Calculated properties

compound; space group; theory; result
Mn2Fe(CN)6; P-31m; r2SCAN meta-GGA; "in-plane (ab) hole effective mass 4.7 m_e; hole effective mass along c 1.9 m_e"
ZnIn2SnAs4; I-42m; r²SCAN+rVV10; volume 27 Å^3/atom
Na2PaUSe4; P2/m; r²SCAN+rVV10; N(E_F) with SOC 0.40 per eV per atom
CuBi; Pmma; r²SCAN+rVV10; N(E_F) with SOC 0.25 per eV per atom
GdYZr2Sb2; I4mm; r²SCAN+rVV10; "avg. Bader charge (Gd) 1.29 e; avg. Bader charge (Y) 1.50 e; avg. Bader charge (Zr) 0.58 e; avg. Bader charge (Sb) -1.97 e"
Ca2CoO4; P21/c; HSE06 hybrid DFT; "max abs(m) in Co atomic spheres 3.04 μ_B; max abs(m) in O atomic spheres 0.41 μ_B"
HfTiSi2As2; P4mm; r2SCAN meta-GGA; "Hf 5d partial density of states at the Fermi level per eV per Hf atom 0.42; Ti 3d partial density of states at the Fermi level per eV per Ti atom 0.56; Si 3p partial density of states at the Fermi level per eV per Si atom 0.15; As 4s partial density of states at the Fermi level per eV per As atom 0.011; As 4p partial density of states at the Fermi level per eV per As atom 0.24"
MgZn2P2; P-3m1; r2SCAN meta-GGA; bulk modulus B 80 GPa
Sr3GeN; Pm-3m; r²SCAN+rVV10; "magnetisation μ_0M 0.049 T; DOS spin polarization at E_F -53 %"
Cu3MnCr8Se16; R3m; r2SCAN meta-GGA; magnetic moment at the Mn site 4.07 μ_B
Tl3CeCl7; Cm; r²SCAN+rVV10; "n(Cl 3p) per atom summed over filled states 5.3; VBM-referenced center of mass of the occupied Cl 3p partial DOS -1.80 eV"
La3EuHf4O14; R-3m; r2SCAN meta-GGA; "ΔE_hull 0.0 meV atom⁻¹; cohesive energy per atom 7.37 eV/atom; volumetric mass density 8.11 g/cm³; E_form (SOC) -3.775 eV/atom"